Simulation summary

With PBE, we obtain for an isolated sheet of S3 Se1 Zr2 an average nearest-neighbor distance of 2.595 Å, a thickness t measured between outermost atomic centres of 3.290 Å, a cell parameter a of 7.422 Å, an average distance from S to its 3 nearest neighbors of 2.575 Å and an average distance from Se to its 3 nearest neighbors of 2.701 Å. With LDA, we obtain for the (100) ThCr2Si2-type LaPd2As2 surface (10.6 Å thick) an average nearest-neighbor distance of 2.582 Å, a film thickness t from the outermost nuclear positions of 8.935 Å and a minimum atomic pair distance r_min of 2.423 Å. Calculations on the (100) orthorhombic Ge2 Pt1 surface (Pnnm) (8.6 Å thick) with PBEsol yield an average nearest-neighbor distance of 2.459 Å, a film thickness t from the outermost nuclear positions of 7.873 Å and a minimum atomic pair distance r_min of 2.442 Å. Calculations on an isolated sheet of trigonal Hf1 S1 Se1 (P-3m1) (1-layer-thick film) with PBE+D3(BJ) yield an average nearest-neighbor distance of 2.584 Å, a thickness t measured between outermost atomic centres of 3.032 Å and a cell parameter a of 3.669 Å.